Simulation summary

compound & symmetry & method & magnetic Curie temperature [K] & T$_{ord}$ (mean field) [K] & Weiss constant θ [K] & magnon bandwidth [meV] \\
\hline
silver vanadium fluoride AgV$_{2}$F$_{12}$ & No. 2 & r2SCAN+rVV10 & 1.3 & 5.3 & 5.3 & 5.4 \\